1. Ni(111) with 1.2 Cl per nm² on its terrace, etch step *NiCl + *Cl → NiCl2(g) (the Ni is an adatom, and takes Cl from the terrace), 0.83 nm² cell: RPBE//r2SCAN+rVV10 (remark: not checked against measurements) ΔE to the adsorbed final state, prior to desorption -0.21 eV
2. reaction Al(N(CH3)2)2(Me-amd)* → Al(N(CH3)2)(Me-amd)* + N(CH3)2* on Al-terminated NiAl(100), Me-amd: N,N'-dimethylacetamidinate: rev-vdW-DF2 (remark: this method puts whole depositions too far uphill) energy change of the surface reaction, each species adsorbed on its own -0.20 eV
3. reaction CO* → C* + O* on Al-terminated D023-ZrAl3(110): optB88-vdW//rev-vdW-DF2 (remark: not checked against measurements) energy change of the surface reaction, each species adsorbed on its own -1.76 eV
4. the reaction HCOOH* → CHOH* + O* on Rh(111) precovered with 3.0 PF3 per nm², 1.01 nm² cell: r2SCAN+rVV10//rev-vdW-DF2 (remark: not checked against measurements; an adsorbed state may be short-lived; the slab's lower magnetic state isn't used) energy change of the surface reaction, each species adsorbed on its own 0.19 eV
5. fluorinated α-Al2O3(0001), with 15.3 F per nm², ligand transfer F* + AlCl(CH3)2 → CH3* + AlFCl(CH3), which hands CH3 to a top Al atom (originally bonded to 3 O and 3 F; already with 2 CH3 in place of as many F), 1.37 nm² cell: HSE06-D3(BJ)//r2SCAN+rVV10 (remark: not checked against measurements; a surface atom is also pulled from its site; other bonds change too) ΔE (separated reactants → separated products) 1.69 eV, ΔE_rxn (separated reactants → adsorbed products, before desorption) 0.44 eV, desorption energy of the volatile product 1.25 eV
6. the reaction N2H4* → NH2NH* + H* on Pt(111): rev-vdW-DF2 (remark: not checked against measurements) energy change of the surface reaction, each species adsorbed on its own -0.03 eV
7. the reaction CH3CH2OH* → CH2CH2OH* + H* on Mo(110) precovered with 5.3 I per nm², 1.12 nm² cell: optB88-vdW//rev-vdW-DF2 (remark: not checked against measurements; the layer rearranges into a higher form than its reference, and a lower one may exist) energy change of the surface reaction, each species adsorbed on its own 0.25 eV
8. HfAl2O5 (amorphous), reaction Hf-O + H2 → Hf-H + H-O of one molecule with one Hf-O bond, one site picked for a low TS, d(Hf–O) = 2.09 Å, CN(attacked Hf) = 6 O, CN(leaving O) = 2 Al + 1 Hf, angles to the bond at O = 99°, 111°: r2SCAN on r2SCAN+rVV10 geometries (remark: the same calculation in r2SCAN+rVV10 missed its lab check on reaction energies; a learned potential made the glass; other bonds change too; the search is unsure in glasses with a metal; the attacked bond doesn't fully break) ΔrE relative to the infinitely separated molecule and glass, negative if exoergic 1.10 eV